{"formula": "gas-phase dissociative electron attachment e⁻ + ZrCl4(PMe3) → ZrCl4⁻ + PMe3", "xc": "B2GP-PLYP-D3(BJ)//ωB97X-D3(BJ)", "remark": "not checked against measurements", "thermochemical threshold energy at 0 K [eV]": -0.35}
{"formula": "gas-phase dissociative electron attachment e⁻ + GeCl4(PMe3) → GeCl3(PMe3) + Cl⁻", "xc": "ωB97M-V//ωB97X-D3(BJ)", "remark": "not checked against measurements", "thermochemical threshold energy at 0 K [eV]": -0.37}
{"formula": "Ir(OH)2 + O⁺ + 2e⁻ channel in the electron ionization of gas-phase IrO(OH)2", "xc": "B2GP-PLYP-D3(BJ)//ωB97X-D3(BJ)", "remark": "not checked against measurements; includes a large, rough spin-orbit shift; a ground state's spin is unsure", "thermochemical threshold energy at 0 K [eV]": 18.73}
{"formula": "gas-phase ion-pair dissociation e⁻ + AlFI → AlF⁺ + I⁻ + e⁻", "xc": "ωB97M-V//ωB97X-D3(BJ)", "remark": "not checked against measurements", "thermochemical threshold energy at 0 K [eV]": 8.04}
{"formula": "the gas-phase dissociative electron attachment e⁻ + NbO(OMe) → NbO⁻ + OCH3", "xc": "CCSD(T)//ωB97X-D3(BJ)", "remark": "not checked against measurements; some of this molecule's thresholds have a large triples correction", "thermochemical threshold energy at 0 K [eV]": 2.97}
{"formula": "the gas-phase ion-pair formation e⁻ + ZnMe2 → ZnMe⁺ + CH3⁻ + e⁻", "xc": "r2SCAN-D4//ωB97X-D3(BJ)", "remark": "not checked against measurements", "thermochemical threshold energy at 0 K [eV]": 10.51}
{"formula": "gas-phase ion-pair formation e⁻ + InMe3(thf) → InMe3⁻ + THF⁺ + e⁻", "case": "thf: tetrahydrofuran", "xc": "B2GP-PLYP-D3(BJ)//ωB97X-D3(BJ)", "remark": "not checked against measurements", "thermochemical threshold energy at 0 K [eV]": 9.75}
{"formula": "the gas-phase dissociative electron attachment e⁻ + ZnCl(StBu) → Zn(StBu) + Cl⁻", "xc": "B2GP-PLYP-D3(BJ)//ωB97X-D3(BJ)", "remark": "not checked against measurements", "thermochemical threshold energy at 0 K [eV]": 0.93}
{"formula": "the gas-phase ion-pair formation e⁻ + Ir(acac)(CO) → Ir(CO)⁺ + acac⁻ + e⁻", "case": "acac: acetylacetonato", "xc": "B2GP-PLYP-D3(BJ)//ωB97X-D3(BJ)", "remark": "not checked against measurements", "thermochemical threshold energy at 0 K [eV]": 9.65}
{"formula": "gas-phase dissociative ionization e⁻ + Sb(OMe) → Sb⁺ + OCH3 + 2 e⁻", "xc": "PBE0-D3(BJ)//ωB97X-D3(BJ)", "remark": "not checked against measurements; an atom's spin-orbit lowering may be too small", "thermochemical threshold energy at 0 K [eV]": 11.12}
{"formula": "the gas-phase dissociative electron attachment e⁻ + IrCp(NCMe) → Ir(NCMe) + Cp⁻", "case": "NCMe: acetonitrile", "xc": "ωB97M-V//ωB97X-D3(BJ)", "remark": "not checked against measurements", "thermochemical threshold energy at 0 K [eV]": 1.66}
{"formula": "the gas-phase dissociative ionization e⁻ + Nb(NtBu)(OH)2 → Nb(NtBu)(OH)⁺ + OH + 2 e⁻", "xc": "B2GP-PLYP-D3(BJ)//ωB97X-D3(BJ)", "remark": "not checked against measurements", "thermochemical threshold energy at 0 K [eV]": 11.54}